| formula | space group | system | functional | result | experimental value |
|---|---|---|---|---|---|
| Be2Cd2Se3S | Cm | - | r2SCAN | density 4.943 g/cm3; mean NN distance 2.304 Å; lattice constant a 13.00 Å; b 3.843 Å; lattice parameter c 6.967 Å; ∠(a, c) of the conventional cell 98.89 ° | - |
| Hf2ZrIn9 | Fmmm | - | r2SCAN | density 9.252 g/cm3; mean NN distance 2.999 Å; lattice constant a 5.999 Å; b 9.839 Å; lattice parameter c 18.02 Å; mean Zr–neighbor distance (12 nearest neighbors) 3.168 Å | - |
| MgIn2O4 | Imma | - | r2SCAN | density 6.016 g/cm3; mean NN distance 2.090 Å; lattice constant a 6.242 Å; b 6.358 Å; lattice parameter c 8.845 Å; average first-shell bond length around the In site 2.128 Å | - |
| Sc2Pd3In2 | R-3m | - | r2SCAN | density 7.902 g/cm3; mean NN distance 2.723 Å; lattice constant a 4.662 Å; lattice parameter c 21.39 Å; average first-shell bond length around the Pd site 2.936 Å | - |
| Cu2CdSnSe3S | Cm | - | r2SCAN | density 5.501 g/cm3; mean NN distance 2.396 Å; lattice constant a 8.172 Å; b 8.183 Å; lattice parameter c 6.965 Å; ∠(a, c) of the conventional cell 125.6 ° | - |
| ZrV5N6 | P-3m1 | - | r2SCAN | density 6.493 g/cm3; mean NN distance 2.073 Å; lattice constant a 2.966 Å; lattice parameter c 14.44 Å; average V-site bond length (6 nearest neighbors) 2.066 Å | - |
| AlSb | - | - | r2SCAN | density 4.191 g/cm3; mean NN distance 2.675 Å; lattice constant a 6.177 Å; mean Sb–neighbor distance (4 nearest neighbors) 2.675 Å | density 4.26 g/cm³ (300 K), a = 6.14 Å (cubic) |
| Cu2CdSnS2Se2 | C2 | - | r2SCAN | density 5.281 g/cm3; mean NN distance 2.381 Å; lattice constant a 12.51 Å; b 5.706 Å; lattice parameter c 5.722 Å; ∠(a, c) of the conventional cell 116.7 ° | - |
| CsKNaH2F | I4mm | - | r2SCAN | density 2.644 g/cm3; mean NN distance 2.472 Å; mean Na–neighbor distance (5 nearest neighbors) 2.300 Å; mean K–neighbor distance (5 nearest neighbors) 2.619 Å | - |
| AuAlSeS | Pma2 | - | HSE06+D3 | density 5.716 g/cm3; mean NN distance 2.323 Å; lattice constant a 6.110 Å; b 6.538 Å; lattice parameter c 4.872 Å; mean S–neighbor distance (3 nearest neighbors) 2.294 Å | - |
| V6CrMo3 | Amm2 | - | r2SCAN | density 7.843 g/cm3; mean NN distance 2.589 Å; lattice constant a 4.267 Å; b 4.269 Å; lattice parameter c 15.01 Å; mean Cr–neighbor distance (8 nearest neighbors) 2.587 Å | - |
| BaCa2C3N6 | C2/m | - | PBEsol | density 2.934 g/cm3; mean NN distance 1.567 Å; lattice constant a 6.666 Å; b 11.54 Å; lattice parameter c 5.456 Å; ∠(a, c) of the conventional cell 114.4 ° | - |
| Zn4TeSeCl4 | C2/m | - | r2SCAN+D3(BJ) | density 4.573 g/cm3; lattice constant a 18.61 Å; b 3.602 Å; lattice parameter c 6.912 Å; ∠(a, c) of the conventional cell 107.1 °; mean Se–neighbor distance (6 nearest neighbors) 2.644 Å | - |
| LaInS2 | P63/mmc | - | HSE06 | density 4.531 g/cm3; mean NN distance 2.993 Å; lattice constant a 4.237 Å; lattice parameter c 14.99 Å; average La-site bond length (6 nearest neighbors) 2.895 Å | - |
| Pd7Li | Fm-3m | - | r2SCAN | density 10.70 g/cm3; mean NN distance 2.743 Å; lattice constant a 7.758 Å; average Li-site bond length (12 nearest neighbors) 2.743 Å | - |
| YInP2O8 | I-4m2 | - | r2SCAN | density 4.738 g/cm3; mean NN distance 1.661 Å; lattice constant a 6.806 Å; lattice parameter c 5.957 Å; mean Y–neighbor distance (8 nearest neighbors) 2.313 Å; mean In–neighbor distance (8 nearest neighbors) 2.293 Å | - |
| Ru2AlSi | Fm-3m | -0.5% strain applied along the [110] axis | r2SCAN | density 8.469 g/cm3; mean NN distance 2.533 Å; shortest Ru–neighbor distance in the first coordination shell 2.533 Å; longest Ru bond length in the first coordination shell 2.547 Å; ⟨ε_⊥⟩ 0.142 % | - |
| CrFeB2 | Amm2 | - | r2SCAN | density 6.540 g/cm3; mean NN distance 1.978 Å; lattice constant a 2.948 Å; b 2.922 Å; lattice parameter c 7.629 Å; average Cr-site bond length (7 nearest neighbors) 2.167 Å | - |
| Sn2HfTe6 | C2/m | - | rVV10 | density 6.654 g/cm3; mean NN distance 2.982 Å; lattice constant a 14.54 Å; b 4.125 Å; lattice parameter c 9.946 Å; ∠(a, c) of the conventional cell 98.64 ° | - |
| Ag4SnSb | C2/m | - | PBEsol | density 9.356 g/cm3; mean NN distance 2.809 Å; lattice constant a 9.238 Å; b 3.300 Å; lattice parameter c 8.859 Å; ∠(a, c) of the conventional cell 118.0 ° | - |
| Ag6S2Se | I4/mmm | - | r2SCAN | density 7.133 g/cm3; mean NN distance 2.690 Å; lattice constant a 4.409 Å; lattice parameter c 18.93 Å; average first-shell bond length around the Ag site 2.929 Å | - |
| HfFeIrIn | F-43m | -1.2% (110) biaxial strain | r2SCAN | density 14.32 g/cm3; mean NN distance 2.711 Å; shortest Fe–neighbor distance in the first coordination shell 2.709 Å; longest Fe bond length in the first coordination shell 2.755 Å; (110) out-of-plane strain 0.838 % | - |
| antiperovskite Co4N | - | +2.4% (001) biaxial strain | r2SCAN | density 7.894 g/cm3; mean NN distance 2.015 Å; shortest Co–neighbor distance in the first coordination shell 1.826 Å; longest Co bond length in the first coordination shell 2.682 Å; (001) out-of-plane strain -1.422 % | - |
| KNaSe | P4/nmm | - | r2SCAN | density 2.707 g/cm3; mean NN distance 3.042 Å; lattice constant a 4.737 Å; lattice parameter c 7.714 Å; average K-site bond length (9 nearest neighbors) 3.526 Å | - |
| HfTaNbAu | F-43m | - | r2SCAN | density 14.72 g/cm3; mean NN distance 2.876 Å; lattice constant a 6.642 Å; average Au-site bond length (8 nearest neighbors) 2.876 Å | - |
| PtSeTe | P3m1 | - | r2SCAN+rVV10 | density 9.830 g/cm3; mean NN distance 2.606 Å; lattice constant a 3.906 Å; lattice parameter c 5.135 Å; average Pt-site bond length (6 nearest neighbors) 2.616 Å | - |
| AgSnBr3 | P1 | - | PBEsol | density 4.564 g/cm3; mean NN distance 2.690 Å; lattice constant a 4.317 Å; b 6.015 Å; lattice parameter c 6.939 Å; average first-shell bond length around the Br site 2.863 Å | - |
| Hf3ZrCN3 | I4mm | - | r2SCAN | density 11.83 g/cm3; mean NN distance 2.265 Å; lattice constant a 4.567 Å; lattice parameter c 9.164 Å; average Zr-site bond length (6 nearest neighbors) 2.296 Å | - |
| LiCa2SbO | P4/mmm | - | HSE06 | density 3.758 g/cm3; mean NN distance 2.473 Å; lattice constant a 4.773 Å; lattice parameter c 4.360 Å; average Sb-site bond length (12 nearest neighbors) 3.280 Å | - |
| Ag4HClBr2 | P2/m | - | HSE06 | density 6.464 g/cm3; mean NN distance 2.368 Å; lattice constant a 6.873 Å; b 3.785 Å; lattice parameter c 6.918 Å; ∠(a, c) of the conventional cell 116.4 ° | - |
| Tl2SBr6 | Fm-3m | - | HSE06 | density 5.404 g/cm3; mean NN distance 2.745 Å; lattice constant a 10.42 Å; mean nearest-neighbour distance of Br 2.476 Å | - |
| BaLa2Fe | R3m | - | r2SCAN | density 5.402 g/cm3; mean NN distance 3.100 Å; lattice constant a 4.160 Å; lattice parameter c 28.98 Å; average Fe-site bond length (6 nearest neighbors) 2.767 Å | - |